RuCl2F6 (space group R-3) / rev-vdW-DF2 / formation energy -1.35 eV/atom
RhGa2Al6 (space group P-62m) / WC (remark: doubtful: it includes the strain energy of another functional's geometry) / formation energy -0.27 eV/atom
VNb2Mn3 (space group I4/mmm) / MACE-MPA-0 (machine-learned potential) / formation energy -0.17 eV/atom
CrMo₂SiN₂ (space group P4mm, tetragonal) / RPA@r2SCAN / formation energy -0.15 eV/atom
LuRh₂Ni (space group P4/mmm, tetragonal) / r2SCAN / formation energy -0.47 eV/atom
Y₂Fe₃RuGe₄ (space group C222, orthorhombic) / MACE-MPA-0 (machine-learned potential) / formation energy -0.50 eV/atom
Ta4CoFe3 (space group P4/mmm) / r2SCAN / formation energy -0.08 eV/atom
YSc₂In₂N₅ (space group R3m, rhombohedral) / r2SCAN / formation energy -1.24 eV/atom
FeCo₇ (space group Pmmm, orthorhombic) / PET-OMat-S (machine-learned potential) / formation energy 0.02 eV/atom
Nb₄Cu₃Rh (space group Pmmm, orthorhombic) / LDA (remark: doubtful: it includes the strain energy of another functional's geometry) / formation energy -0.04 eV/atom
C₃Cl₃BrN₂S₃ (space group P2₁/m, monoclinic) / r2SCAN+D3(BJ)+SOC / formation energy 0.12 eV/atom
Sr3CaZr4O12 (space group P-42m) / r2SCAN / formation energy -3.62 eV/atom